An O atom (bonded to 2 In and 1 Ga; 2.60 Å from the defect) at an O vacancy holding one H (charge -1; as H on metal; the missing O was bonded to 3 In and 1 Zn; nearest metals In at 2.1 Å, Zn at 2.3 Å, In at 2.5 Å, In at 2.8 Å and Ga at 3.0 Å) in amorphous InGaZnO4 was studied in r2SCAN meta-GGA (remark: such values missed their lab check; a learned potential made the glass; it may ionize in a larger cell; metals trap two of the electrons, and in HSE06 such forms are almost never as stable as charge +1; includes a lasting rearrangement of the glass), where its ¹⁷O QCC (C_Q) equals 6.12 MHz and its η (EFG) equals 0.35.
An O atom (bonded to 1 In and 3 Zn; 3.86 Å from the defect) at interstitial H (charge +1; as a hydroxyl; nearest metals Zn at 2.5 Å, Zn at 2.5 Å, Zn at 2.5 Å, Zn at 2.6 Å and Zn at 2.7 Å) in amorphous indium zinc oxide with an atomic In:Zn ratio of 1:3 was studied in r2SCAN meta-GGA (remark: such values missed their lab check; a learned potential made the glass), where its ¹⁷O QCC (C_Q) equals -1.60 MHz and its η (EFG) equals 0.88.
An O atom (bonded to 1 Ga and 2 Zn at 1.78 to 1.96 Å) in amorphous gallium zinc oxide with an atomic Ga:Zn ratio of 1:2 (pristine structure from quench run 2) was studied in LAK on r2SCAN geometries (remark: such values missed their lab check; a learned potential made the glass), where its ¹⁷O QCC (C_Q) equals 5.21 MHz.
An O atom (bonded to 3 In and 1 Ga; to 2 In and 1 Ga without the defect; 2.92 Å from the defect) at interstitial H (charge -1; as a hydroxyl; nearest metals In at 2.6 Å, In at 2.6 Å, In at 2.7 Å, Ga at 2.8 Å and In at 2.8 Å) in amorphous multicomponent oxide with In, Ga and Zn cations in a mole ratio of 2:2:1 was studied in LAK on r2SCAN geometries (remark: such values missed their lab check; a learned potential made the glass; it may ionize in a larger cell; metals trap two of the electrons, and in HSE06 such forms are almost never as stable as charge +1), where its ¹⁷O QCC (C_Q) equals -2.87 MHz.
An O atom (bonded to 2 In and 2 Zn; 3.81 Å from the defect) at interstitial H (charge +1; as a hydroxyl; nearest metals Zn at 2.5 Å, In at 2.6 Å, In at 2.7 Å, In at 2.9 Å and In at 3.2 Å) in amorphous multicomponent oxide with In, Ga and Zn cations in a mole ratio of 2:1:1 was studied in LAK on r2SCAN geometries (remark: such values missed their lab check; a learned potential made the glass), where its ¹⁷O QCC (C_Q) equals 2.13 MHz.
Within r2SCAN with semicore states, an O atom (bonded to 1 In and 2 Ga at 1.84 to 2.07 Å) in amorphous multicomponent oxide with In, Ga and Zn cations in a mole ratio of 2:3:1 (pristine structure from quench run 2) (remark: such values missed their lab check; a learned potential made the glass) is found to have a ¹⁷O QCC (C_Q) of 5.64 MHz.
An O atom (bonded to 4 Zn at 1.90 to 2.11 Å) in amorphous indium zinc oxide with an atomic In:Zn ratio of 2:1 (pristine structure from quench run 1) was studied in LAK on r2SCAN geometries (remark: such values missed their lab check; a learned potential made the glass), where its ¹⁷O QCC (C_Q) equals 2.80 MHz.
An O atom (bonded to 3 In and 1 Zn at 2.09 to 2.39 Å) in amorphous In-Ga-Zn oxide (In:Ga:Zn = 2:1:3) (defect-free, quenched sample 2) was studied in LAK on r2SCAN geometries (remark: such values missed their lab check; a learned potential made the glass), where its ¹⁷O QCC (C_Q) equals -3.30 MHz.